DFT results

crystal, symmetry, case, theory, average volume per atom [Å^3/atom]
MgHfNi2, Cmmm, -, hybrid DFT (HSE06), 15.4
Rh3NiGa2, Cmmm, -, HISS, 13.1
Sr2Sb2O2S3, C2/m, +1.2% biaxial strain in the (001) plane, DFT (r2SCAN), 22.4
rock salt BaO, -, +0.8% uniaxial strain along [001], SevenNet-0 (machine-learned potential), 22.1
LuTeCl, P4/nmm, -, SevenNet-l3i5 (machine-learned potential), 24.6
Rb2AuBr, P4/mmm, -, WC, 33.5
Ta2SiC, Immm, -, hybrid DFT (HSE06), 14.6
Si2C, I-4m2, -, DFT (r2SCAN), 13.0
BaPbTi2O6, Pmm2, -, N12, 12.8
LiNaAl2S4, I-4, -, PET-MAD-S 1.6 (machine-learned potential), 21.5
Sc2C, P-3m1, -, r2SCAN+D3(BJ), 17.7
MoP2, C2/m, -, DFT (r2SCAN), 14.6